| Compound | System | Functional | Remark | Energy of the transition state relative to the gas-phase reactant [eV] |
|---|---|---|---|---|
| splitting of surface-bound HI into hydrogen and iodine adatoms on the (0001) face of ruthenium precovered with 11.8 oxygen atoms per square nanometer | slab cell with a surface area of 1.02 nm² | RPBE//rev-vdW-DF2 | any barrier to entering the layer is left out; the saddle is mainly another motion than the bond's breaking | 0.44 |